Q: What does r2SCAN meta-GGA give for GaO3Sb in R3m?
A: The formation energy from the elements is -1.69 eV atom⁻¹.

Task: estimate the HSE06 hybrid DFT result for Cs2LuScTe4 in R-3m.
Answer: bulk modulus B 30 GPa

Task: estimate the PBEsol+DMFT result for 1T-NbSe2 in P-3m1.
Answer: max. long-lived d moment (PM state) 0.168 μ_B, maximum instantaneous local moment of a d shell 1.707 μ_B and m*/m_band 1.121

Q: What does HSE06 hybrid DFT give for Li2PbS2Se2Sn in P2?
A: The atomic volume is 24.0 A^3/atom.